According to DFT (PBE), GeSi2N4 (Cc) (-2.4% uniaxial strain along [010]) has a distance from Si to its farthest first-shell neighbor of 1.784 Å and an average lateral strain of 0.624 %.

According to DFT (PBE), ordered NiGe$_{0.5}$Si$_{0.5}$ (Pmm2) has a distance from Si to its farthest first-shell neighbor of 2.774 Å.

At the r2SCAN meta-GGA level, C54 TiSi$_{2}$ (at 3 GPa) shows a distance from Si to its farthest first-shell neighbor of 2.771 Å and a dilatation ΔV/V of -1.940 %.

At the DFT (PBEsol) level, SnGeSi2O8 (Cmm2) (+1.2% uniaxial strain along [100]) shows a distance from Si to its farthest first-shell neighbor of 1.900 Å.

At the r2SCAN meta-GGA level, CoPdNi2Si8 (Cm) (-0.8% biaxial strain in the (010) plane) shows a distance from Si to its farthest first-shell neighbor of 2.934 Å and a strain perpendicular to the (010) plane of 0.671 %.

According to DFT (PBEsol), Ti2SiGe (P2/m) (+3% biaxial strain in the (001) plane) has a distance from Si to its farthest first-shell neighbor of 2.938 Å and a strain perpendicular to the (001) plane of -2.045 %.